First-principles data

When O_As in AuGeAs (space group C2, No. 5) is calculated with HSE06, the transition level above valence band (+1/0) is 0.45 eV and the transition level below conduction band (+1/0) is 0.00 eV.
When N_S in ordered GeSe0.25S0.75 (space group P-1, No. 2) (Wyckoff 2i, at 0.21 0.69 0.15 in direct coordinates) is calculated with HSE06 (remark: further charges may be stable), the transition level above valence band (0/-1) is 0.19 eV and the transition level below conduction band (0/-1) is 1.45 eV.
When C_As in BeZnGe2As4 (space group I-4, No. 82) is calculated with DD-RSH-CAM, the transition level above valence band (0/-1) is 0.03 eV and the transition level below conduction band (0/-1) is 1.31 eV.
We ran r2SCAN+rVV10 with HSE06 band edges on F_i in AsSF (space group P21/m, No. 11) and found that its transition level above valence band (0/-1) is 1.14 eV and its transition level below conduction band (0/-1) is 2.31 eV.
When La_Ca in anti-Ruddlesden-Popper Ca4Sb2O (space group I4/mmm, No. 139) (4e site (0, 0, 0.17)) is calculated with r2SCAN+rVV10 with HSE06 band edges, the transition level above valence band (+1/0) is 1.53 eV and the transition level below conduction band (+1/0) is 0.01 eV.
When Br_S in MgMo3S4 (space group P-1, No. 2) (Wyckoff 2i, at 0.21 0.67 0.2 in direct coordinates) is calculated with r2SCAN with HSE06 band edges, the transition level above valence band (+1/0) is 1.86 eV and the transition level below conduction band (+1/0) is 0.03 eV.
We ran r2SCAN with HSE06 band edges on F_i in alpha-quartz silicon dioxide and found that its transition level above valence band (+1/0) is 1.27 eV, its transition level below conduction band (+1/0) is 6.51 eV, its transition level above valence band (0/-1) is 2.15 eV and its transition level below conduction band (0/-1) is 5.63 eV.
We ran DD-RSH-CAM on V_Cu in BaCu2GeS4 (space group P3121, No. 152) and found that its transition level above valence band (0/-1) is 0.87 eV and its transition level below conduction band (0/-1) is 2.19 eV.
We ran r2SCAN on the Fe_Ga–Sc_Ga complex in GaN (gallium(III) nitride) and found that its transition level above valence band (+1/0) is 0.00 eV and its transition level above valence band (0/-1) is 2.44 eV.
When V_La in alpha-La2WO6 (Wyckoff position 2a (0, 0.04, 0)) is calculated with HSE06 (remark: further charges may be stable), the transition level above valence band (+3/+2) is 0.72 eV, the transition level below conduction band (+3/+2) is 3.62 eV, the transition level above valence band (+2/+1) is 1.28 eV, the transition level below conduction band (+2/+1) is 3.06 eV, the transition level above valence band (+1/0) is 1.58 eV and the transition level below conduction band (+1/0) is 2.76 eV.
We ran r2SCAN with HSE06 band edges on V_Mg in Na2Mg2NiH6 (space group Pnma, No. 62) (remark: further charges may be stable) and found that its transition level above valence band (-1/-2) is 1.37 eV and its transition level below conduction band (-1/-2) is 1.24 eV.
When interstitial Al in wurtzite AlN (space group P63mc) is calculated with r2SCAN with HSE06 band edges, the transition level above valence band (+3/+2) is 3.74 eV, the transition level below conduction band (+3/+2) is 1.86 eV, the transition level above valence band (+2/+1) is 3.74 eV, the transition level below conduction band (+2/+1) is 1.85 eV, the transition level above valence band (+1/0) is 5.06 eV and the transition level below conduction band (+1/0) is 0.54 eV.
When Ge on La's site next to N on O's site in hexagonal La2O3 (space group P-3m1) is calculated with HSE06 (remark: Ge_La–N_O(+8) may not be converged; Ge_La–N_O(+6) may not be converged), the transition level above valence band (+8/+6) is 0.39 eV and the transition level below conduction band (+8/+6) is 4.91 eV.
We ran r2SCAN+rVV10 with HSE06 band edges on Se_As in As2Se2S (space group C2/m, No. 12) (Wyckoff 4i, at 0.11 0 0.42 in direct coordinates) and found that its transition level above valence band (+1/0) is 0.37 eV, its transition level below conduction band (+1/0) is 0.73 eV, its transition level above valence band (0/-1) is 0.48 eV, its transition level below conduction band (0/-1) is 0.62 eV, its transition level above valence band (-1/-3) is 0.69 eV and its transition level below conduction band (-1/-3) is 0.42 eV.
We ran r2SCAN+rVV10 with HSE06 band edges on Re_W in ordered W0.5Mo0.5S2 (space group P-6m2, No. 187) and found that its transition level above valence band (+1/0) is 1.09 eV and its transition level below conduction band (+1/0) is 0.28 eV.
When N_S in Ga5As3S3 (space group Pmm2, No. 25) (Wyckoff position 2h (0.5, 0.34, 0.27)) is calculated with HSE06 (remark: further charges may be stable), the transition level above valence band (0/-1) is 0.03 eV and the transition level below conduction band (0/-1) is 1.68 eV.
We ran r2SCAN with HSE06 band edges on F_O in TiSn2O4 (space group P42/mbc, No. 135) (Wyckoff position 8h (0.1, 0.62, 0)) and found that its transition level above valence band (+1/0) is 1.40 eV and its transition level below conduction band (+1/0) is 0.55 eV.
We ran HSE06 on Sn vacancy in chalcopyrite ZnSnN2 (space group I-42d) and found that its transition level above valence band (+2/+1) is 1.14 eV, its transition level below conduction band (+2/+1) is 0.03 eV, its transition level above valence band (+1/0) is 1.17 eV and its transition level below conduction band (+1/0) is 0.00 eV.
When Al_Ge in Ag2GeO3 (silver metagermanate) (space group P212121, No. 19) is calculated with r2SCAN with HSE06 band edges (remark: further charges may be stable), the transition level above valence band (0/-1) is 0.57 eV and the transition level below conduction band (0/-1) is 0.74 eV.
We ran HSE06 on interstitial H in LaSbO4 (space group P21/c) and found that its transition level above valence band (+1/-1) is 3.79 eV and its transition level below conduction band (+1/-1) is 1.17 eV.
We ran DD-RSH-CAM on V_O in calcite-type scandium borate (remark: further charges may be stable) and found that its transition level above valence band (+2/+1) is 4.82 eV, its transition level below conduction band (+2/+1) is 3.56 eV, its transition level above valence band (+1/0) is 4.87 eV, its transition level below conduction band (+1/0) is 3.51 eV, its transition level above valence band (0/-1) is 7.37 eV and its transition level below conduction band (0/-1) is 1.01 eV.
When Br_S in SrS3 (strontium trisulfide) (space group P-421m, No. 113) (4e site (0.18, 0.68, 0.47)) is calculated with HSE06, the transition level above valence band (+1/0) is 0.74 eV, the transition level below conduction band (+1/0) is 1.84 eV, the transition level above valence band (0/-1) is 1.35 eV and the transition level below conduction band (0/-1) is 1.24 eV.
When V_Hf in Hf2RhIrAs2 (space group Pm, No. 6) (Wyckoff position 1a (0, 0, 0)) is calculated with r2SCAN with HSE06 band edges, the transition level above valence band (+1/0) is 0.33 eV, the transition level below conduction band (+1/0) is 0.23 eV, the transition level above valence band (0/-1) is 0.47 eV and the transition level below conduction band (0/-1) is 0.10 eV.
We ran r2SCAN+rVV10 with HSE06 band edges on As_Te in BiGaTe (space group Cm, No. 8) (Wyckoff position 2a (0.25, 0, 0.68)) and found that its transition level above valence band (0/-1) is 0.11 eV and its transition level below conduction band (0/-1) is 1.39 eV.